{"formula": "conversion of adsorbed CH2C(C)C and adsorbed oxygen into adsorbed CHC(C)C and adsorbed OH on Ru(10-15)", "xc": "optB88-vdW//rev-vdW-DF2", "remark": "the same calculation in rev-vdW-DF2 missed its lab check", "reaction barrier referenced to the separately adsorbed reactants [eV]": 2.10}
{"formula": "conversion of adsorbed Mo(CH3)F5 and adsorbed hydrogen into adsorbed MoF5 and adsorbed CH4 on Mo(111)", "xc": "r2SCAN+rVV10//rev-vdW-DF2", "remark": "the same calculation in rev-vdW-DF2 missed its lab check; a much lower path may exist; further bonds break past the saddle", "reaction barrier referenced to the separately adsorbed reactants [eV]": 1.18}